Computed values

## Li3FeF6 (Fm-3m)
r²SCAN+U results
ρ: 2.82 g cm⁻³
energy relative to the most stable decomposition products: 205 meV/atom